r²SCAN run on Al6ZnTi (space group P4/mmm) finished: colour CIELAB (L*) = 87, colour CIELAB (a*) = -1, colour CIELAB (b*) = 0.00, colour CIELAB (C*) = 1